Calculated properties

Zr₂TiO₆ (P4₂/mnm, #136), (101) surface plane, 8.5 Å thick film | HISS | computed energy gap: 6.36 eV
YSc₅C₂ (C2/m, #12) | GGA-PBEsol (remark: doubtful: it relaxed to a cell whose proportions differ from the given one's by over 8%) | computed energy gap: 0.00 eV
LaCoBN (P4/nmm), (100) surface, 9.2 Å film | PBEsol+DMFT | computed energy gap: 0.00 eV
Mg₂Rh (I4/mmm, #139), (110) surface plane, 6.7 Å thick film | v2-sregTM | computed energy gap: 0.00 eV
VCo₂B₄ (Immm, #71) | HSE06 hybrid DFT | computed energy gap: 0.00 eV
Nb₆FeAs₂ (P6̄2m, #189), (101̄0) surface plane, 6.1 Å thick film | GGA-PBEsol | computed energy gap: 0.00 eV
LaZrSbO₆ (P312, #149) | HSE06 hybrid DFT | computed energy gap: 5.15 eV
La2RuSi (R3m), (11-20) surface, 6.3 Å film | optB88-vdW | computed energy gap: 0.00 eV
LaYAgZn (P4mm, #99) | HISS+SOC | computed energy gap: 0.00 eV
SrPt4Ga2 (P42/mnm), (001) surface, 4.0 Å film | GGA-PBEsol | computed energy gap: 0.00 eV
LaY₄Au₅, thin film exposing the (110) face, approximately 10 Å thick, with Ag on the outermost Au sites | HSEsol | computed energy gap: 0.00 eV
Y₄AgZn (P4/mmm, #123) | vdW-DF3-opt2 | computed energy gap: 0.00 eV
ZrTaNb9 (Cm) | r2SCAN meta-GGA | computed energy gap: 0.00 eV
SiGe3 (I-42d) | r2SCAN meta-GGA | computed energy gap: 0.76 eV
MnFe₃ (P6₃/mmc, #194) | TM | computed energy gap: 0.00 eV
MgY₂Au (P4/mmm, #123), (110) surface plane, 10.4 Å thick film | HISS+SOC | computed energy gap: 0.00 eV
ZrPtPdIn (F-43m), (110) surface, 6.9 Å film | r2SCAN+SOC | computed energy gap: 0.00 eV
Ba2SrTaO6 (C2/m), (010) surface, 6.0 Å film | HSE06 hybrid DFT | computed energy gap: 0.00 eV
Sc₂In₂GaN₅ (C2/m, #12) | HISS | computed energy gap: 3.23 eV
Ti₄FeRu₃Al₈ (P4̄3m, #215) | WC | computed energy gap: 0.46 eV
Sc₈As₃PSe₄ (R3̄m, #166) | r2SCAN meta-GGA | computed energy gap: 0.00 eV
Ti₃Ni₄Bi₄ (I4̄2m, #121) | HSE06 hybrid DFT | computed energy gap: 0.69 eV
La3Ag3In (P-1) | HSE06 hybrid DFT | computed energy gap: 0.00 eV
Ga₂AlP₃ (C2, #5), (100) surface plane, 11.6 Å thick film | GGA-PBEsol | computed energy gap: 1.08 eV
Sc4HfRu (P4/mmm), (110) surface, 9.0 Å film | HSE06 hybrid DFT | computed energy gap: 0.00 eV
TaW (Fd3̄m, #227) | HSE06 hybrid DFT | computed energy gap: 0.00 eV
La₄HfAs₅ (I4, #79), (100) surface plane, 4.7 Å thick film | HISS | computed energy gap: 0.00 eV
LaZnSi (P6₃/mmc, #194) | HSE12s | computed energy gap: 0.00 eV
LaCu₂InO₄ (P3̄m1, #164) | BLYP+D3 | computed energy gap: 0.40 eV
SrSc₄Zn₅, thin film exposing the (110) face, around 7 Å in thickness, indices relative to the ordered structure's axes | r2SCAN meta-GGA | computed energy gap: 0.00 eV
Cu₄In (Imma, #74) | HISS | computed energy gap: 0.00 eV
Cs₄TlCl₅ (I4, #79) | HSE06 hybrid DFT | computed energy gap: 5.28 eV